formula, space group, system, method, remark, result
Ca2 Mo1 O5, I4mm, -, rev-vdW-DF2, -, 50th-percentile optical transition energy 7.000 eV
Al1 Ni8, I4/mmm, "N_i^{0} defect, 27-atom cell", r2SCAN, -, DOS near E_F (about ±0.4 eV) 0.955 states/eV per atom; spin polarisation near the Fermi level -58.21 %; total spin magnetic moment of the cell 11.85 μB; largest local spin magnetic moment μ_spin 0.627 μB
Ca2SnS4, Ama2, "neutral Sn-on-Ca antisite (8-fold site), 28-atom cell, from the pure elements", LAK, doubtful: it includes the strain energy of another functional's geometry, E_form 4.3 eV
Gd1 In1 Pd1, P31m, "v_In^{0} defect, 27-atom cell, from the pure elements", SevenNet-l3i5 (machine-learned potential), -, E_form 1.6 eV
Al1 Au1 Ti1, F-43m, "Hg_Al defect, 1 in 8", BLYP, doubtful: it includes the strain energy of another functional's geometry, ΔE_sub 1.6 eV
Ag2 Hf1 Ti1, Cmm2, -, LDA, -, DOS near E_F (about ±0.4 eV) 0.546 states/eV per atom
LaRuGe, P4/nmm, "(100) surface, 4.3 Å film", PBEsol+DMFT, -, largest local d moment surviving at long times in the paramagnet 0.123 μB; largest instantaneous d-electron local moment 1.493 μB; quasiparticle mass enhancement 1.093
Ti5Se4, I4/m, "(001) surface, 5.1 Å film", r2SCAN, -, work function 3.7 eV
C1 Ca1 F1 O3 Rb1(11-20), P-6m2, 7.7 Å film, HSE06, -, specific surface energy 0.4 J/m^2
orthorhombic MgGeN2, Pna21, "Co_Ge defect, 1 in 8", r2SCAN, -, ΔE_sub 3.1 eV
NaH3N2C2O3, P21/m, "F substituting for O (site 1 of 3), 1 in 12", PBEsol, -, ΔE_sub 0.1 eV
Au1 La2 Mg4 Pd1, Amm2, "La_Mg^{0} defect (next to 1 Au, 5 La, 4 Mg and 2 Pd), 32-atom cell, from the pure elements", HSE06, doubtful: it includes the strain energy of another functional's geometry, E_form 0.9 eV